[r2SCAN+rVV10] S3SbSc4 [#12]: formation energy = -1.84 eV/atom
[r²SCAN] OSc2 [#164], no spin: formation energy = -2.08 eV/atom
[r²SCAN] Rb2HgO2 [I4/mmm]: formation energy = -1.16 eV/atom
[r²SCAN] Sc2HfN2 [R-3m], no spin: formation energy = -1.67 eV/atom
[GGA-PBEsol] Zr2Ru5Si3 [R-3m]: formation energy = -0.74 eV/atom
[r2SCAN+rVV10] AuBi2 [#205]: formation energy = 0.00 eV/atom
[r²SCAN] Hf4N5Sc [#87]: formation energy = -1.99 eV/atom
[r2SCAN+rVV10] chalcopyrite silver gallium ditelluride, no spin: formation energy = -0.30 eV/atom [experiment: AgGaTe2 (I-42d): formation enthalpy -119.6 kJ/mol (298 K, EMF)]